Computed values

| compound | space group | functional | result |
|---|---|---|---|
| SrMnSbF | P4/nmm | HSE06 | calculated least direct gap 1.56 eV; calculated band gap with spin-orbit coupling 1.37 eV |
| Rb₂KEuI₆ | C2/m | HSE06 | calculated least direct gap 0.76 eV |
| NaLi₂InCl₆ | R3 | HSE06 | calculated least direct gap 5.15 eV; calculated band gap with spin-orbit coupling 5.10 eV |
| K₃Pu₂TiS₆ | C2/m | r²SCAN | calculated least direct gap 0.42 eV; calculated band gap with spin-orbit coupling 0.20 eV |
| RbLiMgPo₂ | I4̄m2 | r2SCAN+rVV10 | calculated least direct gap 1.96 eV; calculated band gap with spin-orbit coupling 1.32 eV |
| La₃FeWO₆S₃ | P6₃/m | r²SCAN | calculated least direct gap 0.98 eV; calculated band gap with spin-orbit coupling 0.95 eV |
| NaBiWO₄(SeO₄) | I4̄ | HSE06 | calculated least direct gap 5.14 eV; calculated band gap with spin-orbit coupling 4.22 eV; calculated least direct gap with spin-orbit coupling 4.36 eV |
| CsCuGeF₆ | C2 | HSE06 | calculated least direct gap 3.74 eV; calculated band gap with spin-orbit coupling 3.62 eV |